Computed values

formula & theory & remark & result \\
\hline
sample 3 of Si$_{0.5}$Ge$_{0.5}$ contacted by amorphous Ti$_{0.33}$(Si,Ge)0.67 with the Si atom at site 1 of plane 3 (adjacent to 1 Ge and 3 Si) replaced by P & r2SCAN meta-GGA & - & volume added by the dopant -3.08 Å³; energy left once the dopant is taken out 0.00088 eV; volume change left once the dopant is taken out, in size 0.13 Å³ \\
InI insertion into H$_3$C-SiH$_3$ & MP2 (PySCF) & - & insertion barrier 239.84 kJ/mol; reaction energy 62.24 kJ/mol; singlet-triplet gap of the attacker 302.70 kJ/mol \\
O$_2$ with 3/4 ML coadsorbed oxygen on a Pd(111)-supported Os monolayer at -4% strain & PET-MAD (a learned potential) & - & O2 dissociation barrier 0.00 eV; O2 dissociative adsorption energy -4.81 eV \\
O–Si(IV)–O pathway for silicon migration at the interface between (001) silicon and SiO$_2$ at a strain of +0.7% (model A, around site 19, 144° and 155° Si–O–Si angles) & PET-MAD (a learned potential) & - & formation energy relative to the atom in crystalline Si 3.00 eV; migration barrier 2.16 eV \\
H hopping along O-Si⁴⁺-O at a thick rough Si(001)/SiO2 interface, model A (around 21: Si-O-Si 136° and 142°) at -1.5% strain with charge +1 & HSE06 hybrid DFT & - & formation energy relative to the atom in crystalline Si and a host with the same charge -1.21 eV; migration barrier 1.39 eV \\
Σ11(113) grain boundary in copper, modeled in a 3-fold cell with sulfur replacing the host atom at the small-volume site & PET-MAD (a learned potential) & - & segregation energy per defect -0.0514 eV; excess volume 0.581 Å \\
O–Si(IV)–O jump of carbon around site 1 (∠Si–O–Si = 119° and 138°) in model A of amorphous SiO$_2$ strained by +0.2% & PET-MAD (a learned potential) & - & energy change in the hop 0.801 eV; migration barrier 2.67 eV \\
Σ3 twist (110) grain boundary in Cu, second form, with its roomy atom taken out and its tight atom taken out, in a 3-fold cell & r2SCAN meta-GGA & - & segregation energy per defect -0.361 eV; boundary energy 1.16 J/m²; excess volume 0.352 Å; specific resistance 0.2 fΩ m² \\
Σ13(320) molybdenum grain boundary & r2SCAN (VASP, on a learned potential's structure, coarse mesh) & - & boundary energy 1.90 J/m² \\
sample 3 of Si$_{0.5}$Ge$_{0.5}$ contacted by amorphous Ti$_{0.50}$(Si,Ge)0.50 with the Si atom at site 2 of plane 2 (adjacent to 2 Ge and 2 Si) replaced by Ga & HSE06 + SOC & - & segregation energy from the bulk -0.679 eV; shift of the electron barrier 0.169 eV \\
O$_2$ on a Zn monolayer on W(110) with 1/4 ML of preadsorbed O & PET-MAD (a learned potential) & - & O2 dissociation barrier 0.00 eV; O2 dissociative adsorption energy -6.46 eV \\
oxygen on a monolayer of Fe on Ni on Fe(110) at -3.5% strain & r2SCAN (VASP) & - & O adsorption energy at 1/4 ML -3.44 eV; O adsorption energy from 1/4 to 1/2 ML -1.83 eV; O adsorption energy from 1/2 to 1 ML -1.03 eV; upright O vibration at 1/4 ML 493 cm⁻¹ \\
S at void site 1 (neighbors: 1 Ti, 3 Ge, 3 Si) in the film of an a-Ti$_{0.50}$(Si,Ge)0.50/Si$_{0.5}$Ge$_{0.5}$ contact (wide sample 3) & HSE06 + SOC & - & segregation energy from the bulk -2.37 eV; shift of the electron barrier -0.0702 eV \\
Σ3(111) grain boundary in W with its roomy atom taken out and its tight atom taken out & PET-MAD (a learned potential) & - & segregation energy per defect -3.17 eV; boundary energy 2.37 J/m²; excess volume 0.326 Å \\
the insertion of AlH into H3Ge-OH & ωB97M-V (Psi4, def2-TZVPD) & - & binding energy of the complex 57.90 kJ/mol; insertion barrier -29.22 kJ/mol; reaction energy -248.87 kJ/mol \\
O hopping along Ge(for Si³⁺)-S(for O)-Ge(for Si⁴⁺) at a Si(001)/SiO2 interface, model A (across 2: Si-O-Si 124°) & PET-MAD (a learned potential) & - & formation energy relative to the atom in crystalline Si 2.20 eV; migration barrier 1.03 eV \\
atomic oxygen on a +3.6% strained Ag(111) surface & BEEF-vdW (Quantum ESPRESSO) & - & O adsorption energy at 1/4 ML -0.321 eV; O adsorption energy from 1/4 to 1/2 ML 0.506 eV; change in work function at 1/4 ML 1.14 eV; upright O vibration at 1/4 ML 308 cm⁻¹ \\
oxygen on a monolayer of Re on Re on Al(111) & BEEF-vdW (Quantum ESPRESSO, free layers: 2, layers: 5) & - & O adsorption energy at 1/4 ML -3.59 eV; O adsorption energy from 1/4 to 1/2 ML -3.63 eV; O adsorption energy from 1/2 to 1 ML -3.16 eV; change in work function at 1/4 ML 0.07 eV \\
P for Si in plane 3 (site 4, with 4 Si as neighbours) at a contact of amorphous Ti0.50Si0.50 on Si, sample 17 & a tunnelling model on r2SCAN (VASP, relaxed) & - & log10 of the contact resistivity in Ω cm² -9.37 \\
oxygen on Pt_ML/Ir(111) exposed to 30 L O$_2$ at 400 K & kinetic Monte Carlo on BEEF-vdW (Quantum ESPRESSO) & - & oxygen coverage 0.00 ML \\
oxygen on Rh_ML/Pt(111) exposed to 1000 L O$_2$ at 250 K & kinetic Monte Carlo on PET-MAD (a learned potential) & - & oxygen coverage 0.88 ML \\
S_Ge in the film at the a-Ti$_{0.50}$Ge$_{0.50}$/Ge interface (sample 4, site 2, neighbors: 5 Ge) & PET-MAD (a learned potential, unrelaxed) & - & segregation energy from the bulk -1.32 eV \\
O hopping along O-Si⁴⁺-O at a Si(110)/SiO2 interface, model H (around 10: Si-O-Si 122° and 120°) & PET-MAD (a learned potential) & - & energy change in the hop 0.444 eV; migration barrier 1.37 eV \\
oxygen on Y(0001) & BEEF-vdW (VASP) & - & O adsorption energy at 1/4 ML -6.01 eV; change in work function at 1/4 ML 0.18 eV; upright O vibration at 1/4 ML 177 cm⁻¹ \\
O-covered Zr(0001) prepared by dosing 30 L of O$_2$ at 300 K & the mean of r2SCAN and BEEF-vdW & a bulk oxide is more stable & adsorption energy of the last O atoms -4.82 eV; mean O adsorption energy -5.69 eV \\
oxygen adsorbed on a single atomic layer of aluminum on silver (111) subjected to -4.5% strain & r2SCAN (VASP, free layers: 2, k points: 12, layers: 4) & - & O adsorption energy at 1/4 ML -4.44 eV; O adsorption energy from 1/4 to 1/2 ML -4.70 eV; change in work function at 1/4 ML -0.22 eV; upright O vibration at 1/4 ML 391 cm⁻¹ \\
C-decorated Σ11(113) Cu GB (interstitial positions 2 and 3 occupied) & PET-MAD (a learned potential) & - & segregation energy per defect 0.216 eV; boundary energy 0.996 J/m²; excess volume 1.17 Å \\
ruthenium (21-30) grain boundary in its second configuration with the tight site vacant & LDA (SIESTA, on a learned potential's structure, single-ζ) & - & specific resistance 1.235 fΩ m² \\
oxygen on Pt_ML/Ru(0001) exposed to 30 L O$_2$ at 200 K & kinetic Monte Carlo on BEEF-vdW (VASP) & - & oxygen coverage 0.00 ML \\
co-doped Σ19(116) Mo grain boundary (S in interstice 1, O in interstice 2, O substituting for Mo at the compact site) & LDA (SIESTA, on a learned potential's structure, single-ζ) & - & specific resistance 1.282 fΩ m² \\
O on Rh(111) & PET-MAD (a learned potential) & - & O adsorption energy at 1/4 ML -2.94 eV; O adsorption energy from 1/4 to 1/2 ML -2.41 eV; O adsorption energy from 1/2 to 1 ML -1.31 eV; upright O vibration at 1/4 ML 515 cm⁻¹ \\
arsenic dopant replacing silicon at site 1 of atomic plane 4 (coordinated by 4 Si) at the interface between silicon and amorphous Pt$_{0.50}$Si$_{0.50}$, sample 3 & r2SCAN (VASP, relaxed) & - & segregation energy from the bulk -0.691 eV; shift of the electron barrier -0.911 eV; volume added by the dopant 2.75 Å³ \\